Simulation summary

Within r2SCAN, MoPt₇ (P6̄m2) is found to have a B0 of 277 GPa.
Ga2Al4AsBi5 (P3m1) (-1% biaxial strain in the (11-20) plane) was studied in MACE-MPA-0 (machine-learned potential), where its average volume per atom equals 31 Å³ per atom.
Within HSE06, TlCuBrI (P3m1) is found to have an electron band mass of 0.56 mₑ.
Within PBEsol, Ti₂Fe₂In (P4/mbm) is found to have a N(E) within ~0.2 eV of EF of 0.900 states/eV per atom, a spin polarization P close to the Fermi level of -18.35 % and a maximum local spin moment of 1.524 Bohr magnetons.
PbZnSSe (R3m) was studied in HSE06, where its computed smallest valence-to-conduction band gap at the same k-point equals 1.750 eV.
ordered Zr₀.₇₅Ti₀.₂₅O₂ (P4̄3m) was studied in LAK, where its average volume per atom equals 11 Å³ per atom.
Within SevenNet-0 (machine-learned potential), Sc₄C (Cmce) is found to have an enthalpy of formation of -0.4 eV per atom.
Within PBEsol, TiGe (Cmmm) is found to have a lowest optical-branch frequency at the BZ center (negative for an imaginary mode) of 82.81 cm^-1.
CdHgS2 (R3m) was studied in r2SCAN, where its computed VBM–CBM gap equals 0.5 eV.
MgZnSe2 (P4/mmm) was studied in PBEsol, where its B0 equals 73 GPa.
YTaO₄ (P4̄m2) (P = 7.5 GPa) was studied in r2SCAN (remark: without LO-TO splitting), where its ω_max(Γ) equals 706 cm^-1. Experiment gives YTaO4 (M fergusonite (monoclinic)) at ambient pressure a highest zone-centre phonon of 825 cm⁻¹ (Raman-active modes only, Raman spectroscopy).
Within PBEsol, FeCo₈ (I4/mmm) (+2% [100] uniaxial strain, lateral dimensions fixed) is found to have a N(E) within ~0.2 eV of EF of 1.061 states/eV per atom, a spin polarization P close to the Fermi level of -70.72 %, a maximum local spin moment of 2.579 Bohr magnetons and a σ_uniaxial (tensile > 0) of 7.451 GPa.